Formula & Space group & Method & Alloy formation enthalpy from the R3c parent compounds ZnGeO$_{3}$ and ZnSiO$_{3}$ [meV/atom] \\
\hline
rhombohedral Zn$_{4}$SiGe$_{3}$O$_{12}$ & R3, no. 146 & HSE06 & 5.752 \\